Simulation summary

Te-doped GaSb (F-43m, 6.25% of Sb sites substituted, 1.1×10²¹ cm⁻³), periodic impurity array (q = 0), undoped r2SCAN+rVV10 latt. params., w/o SOC by r2SCAN meta-GGA (remark: not checked against measurements) -> Fermi level position above the conduction band edge of the undoped host in the rigid-band approximation (RBA) at the same electron count 0.659 eV, DOS at the Fermi level in the rigid-band approximation (undoped host, same electron density) 6.5e+21 per eV per cm³
Te-site-doped 2H-MoTe2 (P63/mmc) with an atomic ratio I/(Te + I) of 1% (2.6×10²⁰ cm⁻³), non-SOC calculation, bulk layered phase, ordered array of charge-neutral dopants, undoped lattice constants from r2SCAN+rVV10 by r²SCAN on r²SCAN+rVV10 geometries (remark: not checked against measurements; the sampled k-points may miss some valleys) -> E_F − E_C (undoped host with the same number of electrons in jellium) 0.079 eV
ZnO (hexagonal, P63mc) with 2.78% Ce occupancy on the Zn site (1.2×10²¹ cm⁻³), periodic array of neutral dopants, undoped r2SCAN lattice, site symmetry m, no SOC by LAK on r²SCAN geometries (remark: not checked against measurements; another form is close in energy, and other methods may prefer it) -> E_F − E_C (undoped host with the same number of electrons in jellium) 1.185 eV
Te-doped BAs (F-43m, 6.25% of As sites substituted, 2.3×10²¹ cm⁻³), periodic dopants in charge state q = 0, undoped lattice parameters from r2SCAN, w/o SOC by r2SCAN meta-GGA (remark: not checked against measurements) -> Fermi energy measured from the bottom of the conduction band 0.439 eV
ZnTe:I (F-43m, N_I = 2.8×10²⁰ cm⁻³, 1.56% of Te sites), periodic impurity array (q = 0), undoped r2SCAN+rVV10 latt. params., w/o SOC by TASK on r²SCAN geometries (remark: not checked against measurements) -> Fermi level position above the conduction band edge of the undoped host in the rigid-band approximation (RBA) at the same electron count 0.389 eV, DOS at the Fermi level in the rigid-band approximation (undoped host, same electron density) 2.8e+21 per eV per cm³
cubic In2O3 (Ia-3) doped with 1.9×10²¹ cm⁻³ Se (6.25% of the In sites), ordered array of neutral impurities, 6 nearest-neighbor O, pure host's r2SCAN lattice, local symmetry 1, spin-orbit coupling neglected by TASK on r²SCAN geometries (remark: not checked against measurements; another form is close in energy, and other methods may prefer it) -> Fermi energy measured from the bottom of the conduction band 1.279 eV
BAs (F-43m) with S on 3.12% of the As sites (1.1×10²¹ cm⁻³), periodic array of neutral dopants, at the undoped r2SCAN lattice, no spin-orbit coupling by HSE06 on r²SCAN geometries (remark: not checked against measurements) -> Fermi energy measured from the bottom of the conduction band 0.289 eV
InN:S (P6₃mc) with [S] = 4.5×10²⁰ cm⁻³ (1.39% of N sites), periodic dopants in charge state q = 0, undoped lattice parameters from r2SCAN, w/o SOC by LAK on r²SCAN geometries (remark: not checked against measurements) -> E_F − E_C (undoped host with the same number of electrons in jellium) 1.181 eV
Se-doped 3C-SiC (F-43m, 7.6×10²⁰ cm⁻³, 1.56% of C sites substituted), periodic dopants in charge state q = 0, undoped lattice parameters from r2SCAN, w/o SOC by HSE06 on r²SCAN geometries (remark: not checked against measurements; the Fermi level is uncertain) -> Fermi energy measured from the bottom of the conduction band 0.564 eV
Cl_S-doped cubic ZnS (F-43m) at 6.25% S-site occupancy (1.6×10^21 cm^-3), periodic dopants in charge state q = 0, undoped lattice parameters from r2SCAN, w/o SOC by HSE06 on r²SCAN geometries (remark: not checked against measurements; the sampled k-points may miss some valleys) -> E_F − E_C (undoped host with the same number of electrons in jellium) 1.279 eV
orthorhombic Pmc2₁ MgZnO2 with Si at 1.3×10²¹ cm⁻³ on 6.25% of Mg sites, ordered alloy, neutral dopants in a periodic supercell, undoped r2SCAN lattice parameters, without SOC by LAK on r²SCAN geometries (remark: not checked against measurements) -> E_F − E_C (undoped host with the same number of electrons in jellium) 1.560 eV
CdTe:Br (F-43m, N_Br = 2.3×10²⁰ cm⁻³, 1.56% of Te sites), periodic impurity array (q = 0), undoped r2SCAN+rVV10 latt. params., w/o SOC by LAK on r²SCAN geometries (remark: not checked against measurements) -> Fermi energy measured from the bottom of the conduction band 0.712 eV
W_Ti-doped cubic SrTiO3 (Pm-3m) at 12.5% Ti-site occupancy (2.1×10^21 cm^-3), periodic dopants in charge state q = 0, undoped lattice parameters from r2SCAN, w/o SOC by r2SCAN meta-GGA (remark: not checked against measurements) -> E_F − E_C (undoped host with the same number of electrons in jellium) 0.346 eV
InN (hexagonal, P63mc) with 6.25% S occupancy on the N site (2.0×10²¹ cm⁻³), periodic dopants in charge state q = 0, undoped lattice parameters from r2SCAN, w/o SOC by TASK on r²SCAN geometries (remark: not checked against measurements) -> Fermi level position above the conduction band edge of the undoped host in the rigid-band approximation (RBA) at the same electron count 2.061 eV, DOS at the Fermi level in the rigid-band approximation (undoped host, same electron density) 2.7e+21 per eV per cm³
BP:Se (F-43m, N_Se = 6.7×10²⁰ cm⁻³, 1.56% of P sites), periodic dopants in charge state q = 0, undoped lattice parameters from r2SCAN, w/o SOC by HSE06 on r²SCAN geometries (remark: not checked against measurements) -> Fermi energy measured from the bottom of the conduction band 0.194 eV
rutile GeO2 (P42/mnm) doped with Sb on 4.17% of the Ge sites (1.5×10²¹ cm⁻³), periodic dopants in charge state q = 0, undoped lattice parameters from r2SCAN, w/o SOC by HSE06 on r²SCAN geometries (remark: not checked against measurements; the Fermi level is uncertain) -> Fermi energy measured from the bottom of the conduction band 1.323 eV